{"compound": "ScAlO3 perovskite", "space_group": "Pnma", "system": "neutral Sc vacancy, Sc-rich", "method": "DFT (r2SCAN)", "formation energy E_f [eV]": 13.74}
{"compound": "(20-21)-oriented Ni6Ge2B surface", "space_group": "P-62m", "system": "spin polarisation off", "method": "DFT (r2SCAN)", "surface energy per unit area [J/m2]": 1.86}